crystal, system, method, shortest Cu-Cu bond distance [Å], upper end of the Cu–Cu bond-length range [Å], r(Cu_surf–C_ads) [Å], r(Cu_surf–Ni_ads) [Å]
bare Cu(111), "surface Cu atom (bonded to 9 Cu, and to C and Ni of the adsorbate; 0.1 Å above the adsorbate-free surface's top heavy atom; one of 3 alike) beside intact adsorbed Ni(CO)4, coverage 1.14 per nm²", r2SCAN+rVV10, 2.50, 2.62, 1.95, 2.54